Relaxed structures from a DFT study of the gas-phase ligand exchange Ir(EtCp)(CO)2 + AlCl3 → IrCl(CO)2 + Al(EtCp)Cl2

They can include metastable forms and fragments. Learned potentials proposed many of the starting structures.

A free molecule (9 C, 9 H, 1 Ir and 2 O atoms, singlet), relaxed in ωB97X-D3(BJ):
21
pbc="F F F"
Ir -0.392 -0.765 -1.159
C 1.013 2.342 0.595
H 0.954 3.393 0.918
H 0.886 2.309 -0.498
H 2.028 1.982 0.826
C -0.052 1.503 1.297
H -1.053 1.917 1.094
H 0.087 1.564 2.391
C -0.054 0.045 0.915
C 1.08 -0.761 0.582
H 2.111 -0.423 0.497
C 0.605 -2.088 0.34
H 1.221 -2.941 0.056
C -0.806 -2.134 0.626
H -1.445 -3.014 0.567
C -1.211 -0.823 0.969
H -2.221 -0.506 1.228
C -1.04 0.705 -2.091
O -1.436 1.637 -2.636
C -0.202 -1.68 -2.768
O -0.073 -2.261 -3.751

The reactants' complex (1 Al, 9 C, 3 Cl, 9 H, 1 Ir and 2 O atoms, singlet), relaxed in ωB97X-D3(BJ):
25
pbc="F F F"
Ir 0.27 0.949 -0.607
C -2.088 -0.897 1.968
H -2.839 -1.671 2.182
H -2.54 -0.187 1.258
H -1.892 -0.36 2.91
C -0.822 -1.533 1.401
H -1.053 -2.118 0.498
H -0.403 -2.244 2.134
C 0.274 -0.559 1.058
C 0.506 0.737 1.665
H -0.146 1.225 2.387
C 1.703 1.269 1.135
H 2.138 2.239 1.373
C 2.237 0.313 0.191
H 3.154 0.416 -0.388
C 1.383 -0.831 0.191
H 1.529 -1.741 -0.389
C -1.563 1.101 -1.016
O -2.679 1.18 -1.231
C 0.721 2.329 -1.814
O 1.039 3.176 -2.505
Al 0.263 -0.44 -2.727
Cl -0.769 -2.246 -2.243
Cl -0.746 0.65 -4.249
Cl 2.323 -0.761 -3.181

An intermediate (1 Al, 9 C, 3 Cl, 9 H, 1 Ir and 2 O atoms, singlet), relaxed in ωB97X-D3(BJ):
25
pbc="F F F"
Ir 0.351 0.083 -1.831
C -2.728 0.619 0.719
H -3.783 0.725 1.017
H -2.703 0.267 -0.325
H -2.263 1.616 0.742
C -1.987 -0.351 1.646
H -2.514 -1.321 1.658
H -2.009 0.027 2.68
C -0.556 -0.578 1.241
C 0.584 -0.136 1.866
H 0.614 0.455 2.784
C 1.76 -0.466 1.063
H 2.701 -0.782 1.537
C 1.248 -1.26 -0.057
H 1.879 -1.912 -0.664
C -0.153 -1.305 0.051
H -0.821 -1.972 -0.499
C 0.183 1.171 -3.352
O 0.089 1.834 -4.272
C 0.298 -1.433 -2.879
O 0.271 -2.385 -3.512
Al 2.371 1.31 0.32
Cl 2.967 2.622 1.858
Cl 0.457 2.099 -0.52
Cl 3.744 1.071 -1.27
